Calculations on ordered K₀.₅Na₀.₅NbO₃ (R3, #146) with DFT-PBEsol (remark: doubtful: it includes the strain energy of another functional's geometry) yield an alloy formation enthalpy from the R3c parent compounds NaNbO₃ and KNbO₃ of 11.44 meV per atom.